Calculated properties

With HSE06 hybrid DFT, we obtain for ZrNbMo2Ge2 [Pmn21, no. 31] a formation enthalpy of -0.5 eV per atom. With r2SCAN meta-GGA, we obtain for Ca2MgBeSb2H2 [P3m1, no. 156] (SL with (m, n) = (1, 1)) an electron effective mass m* of 0.37 m₀.